Compound  Space group  Functional  Result
double perovskite InBa2SbO6  -  DFT (r2SCAN)  electron DOS effective mass 0.21 mₑ; effective DOS N_c (T = 300 K) 2.5e+18 per cm³; energy distance from the lowest conduction band to the next 3.80 eV; hole mass 2.1 mₑ; m_h* (DOS) 6.7 mₑ; effective density of states in the valence band at room temperature 4.4e+20 per cm³
HfGaSe  P4/nmm, tetragonal  DFT (r2SCAN)  absorption cross section per particle volume (C_abs/V) for a small sphere immersed in water, 400 to 700 nm 14 μm²/μm³; absorption cross section per particle volume (C_abs/V) for a small sphere immersed in water, 700 to 1350 nm 9.1 μm²/μm³